DFT results

Formula, System, Theory, Remark, ΔE_r (each adsorbed species calculated separately) [eV]
the reaction RhO(chd)* → RhO* + chd* on Rh(111), "chd: 1,3-cyclohexadiene", RPBE//rev-vdW-DF2, this method puts whole depositions too far uphill, 0.72
the reaction Ir(MeCp)* → Ir(cyclo[C(CH2)CHCHCHCH])* + H* on Ir(111), -, rev-vdW-DF2, this method puts whole depositions too far uphill, 0.12
*SiClF₂ → *SiClF + *F on Mo₃Si(110) (Si-terminated), -, rev-vdW-DF2, not checked against measurements, 0.41
dissociation of adsorbed Co(CH₂CHCH) into adsorbed Co and adsorbed CH₂CHCH on the mixed Al/Co-terminated CoAl(110) surface, -, r²SCAN+rVV10//rev-vdW-DF2, this method puts whole depositions too far uphill; the energy of spin polarization is rev-vdW-DF2's; the program warned about an electronic state; the slab's lower magnetic state isn't used, -0.05